Task: estimate the scalar-relativistic r2SCAN result for the Te + Au system (two neutral atoms in free space) (lowest state identified, negative values mean the gold end is negative).
Answer: electric dipole moment at an internuclear distance of 1.5 Å 0.83 D, electric dipole moment at an internuclear distance of 1.6 Å 1.12 D, electric dipole moment at an internuclear distance of 1.8 Å 1.44 D, electric dipole moment at an internuclear distance of 2 Å 1.56 D, electric dipole moment at an internuclear distance of 2.2 Å 1.56 D and electric dipole moment at an internuclear distance of 2.4 Å 1.49 D

Q: What does ωB97M-V without VV10//ωB97X-D3(BJ) give for gaseous iPr (name: isopropyl radical)?
A: The μ_tot is 0.22 D.

Q: What does scalar-relativistic r2SCAN give for the K + Nb system (two neutral atoms in free space) (lowest state identified, negative values mean the niobium end is negative)?
A: The electric dipole moment at an internuclear distance of 0.6 Å is 1.02 D, the electric dipole moment at an internuclear distance of 0.7 Å is 3.40 D, the electric dipole moment at an internuclear distance of 0.8 Å is 2.26 D, the electric dipole moment at an internuclear distance of 0.9 Å is 1.51 D, the electric dipole moment at an internuclear distance of 1 Å is 0.82 D and the electric dipole moment at an internuclear distance of 1.1 Å is 0.38 D.

Q: What does PBE0-D3(BJ) give for gaseous Sc(iPrCp)3?
A: The dipole moment of the molecule, μ is 0.26 D, the orbital energy of the HOMO is -5.18 eV, the calculated E_gap (HOMO-LUMO) is 3.90 eV, the zero-point correction is 1329.2 kJ/mol, the standard absolute molar entropy, 298 K is 712 J/(mol K) and the harmonic vibrational frequency of the most intense IR band is 801 cm⁻¹.

Q: What does PBE0-D3(BJ) give for gaseous GaH2(vinyl)?
A: The dipole moment of the molecule, μ is 0.81 D, the orbital energy of the HOMO is -8.04 eV, the calculated E_gap (HOMO-LUMO) is 6.29 eV, the zero-point correction is 144.4 kJ/mol, the standard absolute molar entropy, 298 K is 297 J/(mol K) and the harmonic vibrational frequency of the most intense IR band is 1982 cm⁻¹.

Q: What does ωB97M-V without VV10//ωB97X-D3(BJ) give for gaseous GeMe(NH2) (name: amido(methyl)germanium)?
A: The μ_tot is 1.13 D.

Task: estimate the ωB97M-V without VV10//ωB97X-D3(BJ) result for gaseous ZrF4 (name: zirconium tetrafluoride).
Answer: μ_tot 0.00 D

Q: What does ωB97X-D3(BJ) give for gaseous Hf(cyclo[NSiH2NHSiH2])(CH3)Cp2?
A: The μ_tot is 1.57 D.

Task: estimate the PBE0-D3(BJ) result for gaseous WOCl4(C2H4).
Answer: dipole moment of the molecule, μ 2.03 D, orbital energy of the HOMO -8.54 eV, calculated E_gap (HOMO-LUMO) 3.84 eV, zero-point correction 163.0 kJ/mol, standard absolute molar entropy, 298 K 465 J/(mol K) and harmonic vibrational frequency of the most intense IR band 1015 cm⁻¹

Task: estimate the scalar-relativistic r2SCAN result for the Y + Cd system (two neutral atoms in free space) (lowest state identified, negative values mean the cadmium end is negative).
Answer: electric dipole moment at an internuclear distance of 0.7 Å -5.20 D, electric dipole moment at an internuclear distance of 0.8 Å -4.56 D, electric dipole moment at an internuclear distance of 0.9 Å -4.76 D, electric dipole moment at an internuclear distance of 1 Å -5.29 D, electric dipole moment at an internuclear distance of 1.1 Å -5.84 D and electric dipole moment at an internuclear distance of 1.2 Å -6.29 D

Q: What does PBE0-D3(BJ) give for gaseous PCl2(OMe)?
A: The dipole moment of the molecule, μ is 1.97 D, the orbital energy of the HOMO is -8.01 eV, the calculated E_gap (HOMO-LUMO) is 7.06 eV, the zero-point correction is 121.9 kJ/mol, the standard absolute molar entropy, 298 K is 347 J/(mol K) and the harmonic vibrational frequency of the most intense IR band is 1099 cm⁻¹.

Q: What does PBE0-D3(BJ) give for gaseous Si(NMe2)2(OiPr)2?
A: The dipole moment of the molecule, μ is 0.41 D, the orbital energy of the HOMO is -6.09 eV, the calculated E_gap (HOMO-LUMO) is 5.87 eV, the zero-point correction is 957.3 kJ/mol, the standard absolute molar entropy, 298 K is 617 J/(mol K) and the harmonic vibrational frequency of the most intense IR band is 1038 cm⁻¹.

Q: What does PBE0-D3(BJ) give for gaseous InH2(SiH3)?
A: The dipole moment of the molecule, μ is 0.09 D, the orbital energy of the HOMO is -7.37 eV, the calculated E_gap (HOMO-LUMO) is 5.22 eV, the zero-point correction is 92.6 kJ/mol, the standard absolute molar entropy, 298 K is 328 J/(mol K) and the harmonic vibrational frequency of the most intense IR band is 1792 cm⁻¹.

Task: estimate the ωB97X-D3(BJ) result for gaseous Zn(C2H5)2.
Answer: μ_tot 0.13 D

Task: estimate the ωB97X-D3(BJ) result for gaseous NiH(OH)(CO)3.
Answer: μ_tot 2.52 D

Q: What does ωB97M-V without VV10//ωB97X-D3(BJ) give for gaseous TaO(OMe)2 (name: dimethoxooxotantalum)?
A: The μ_tot is 2.87 D.

Q: What does ωB97X-D3(BJ) give for gaseous MoO2(NH2NH)F?
A: The μ_tot is 5.92 D.

Q: What does PBE0-D3(BJ) give for gaseous TaF4Cl?
A: The dipole moment of the molecule, μ is 0.77 D, the orbital energy of the HOMO is -10.50 eV, the calculated E_gap (HOMO-LUMO) is 7.67 eV, the zero-point correction is 26.9 kJ/mol, the standard absolute molar entropy, 298 K is 370 J/(mol K) and the harmonic vibrational frequency of the most intense IR band is 662 cm⁻¹.

Q: What does PBE0-D3(BJ) give for gaseous Mg(NMe2)2?
A: The dipole moment of the molecule, μ is 0.03 D, the orbital energy of the HOMO is -5.43 eV, the calculated E_gap (HOMO-LUMO) is 4.47 eV, the zero-point correction is 424.4 kJ/mol, the standard absolute molar entropy, 298 K is 411 J/(mol K) and the harmonic vibrational frequency of the most intense IR band is 2933 cm⁻¹.

Task: estimate the PBE0-D3(BJ) result for gaseous La(SiMe3)Cl2.
Answer: dipole moment of the molecule, μ 3.32 D, orbital energy of the HOMO -5.83 eV, calculated E_gap (HOMO-LUMO) 3.91 eV, zero-point correction 292.8 kJ/mol, standard absolute molar entropy, 298 K 488 J/(mol K) and harmonic vibrational frequency of the most intense IR band 318 cm⁻¹

Task: estimate the ωB97M-V without VV10//ωB97X-D3(BJ) result for gaseous Pt(CO)2(SMe2) (name: dicarbonyl(dimethyl sulfide)platinum).
Answer: μ_tot 4.91 D

Task: estimate the ωB97M-V without VV10//ωB97X-D3(BJ) result for gaseous SiCl3(NMe2) (name: trichloro(dimethylamino)silane).
Answer: μ_tot 2.48 D

Q: What does ωB97M-V without VV10//ωB97X-D3(BJ) give for gaseous GeMe3(NCO) (name: (isocyanato)trimethylgermane)?
A: The μ_tot is 4.06 D.

Task: estimate the ωB97M-V without VV10//ωB97X-D3(BJ) result for gaseous PN (name: phosphorus mononitride).
Answer: μ_tot 3.06 D and mean electronic polarisability at zero frequency 4.19 Å^3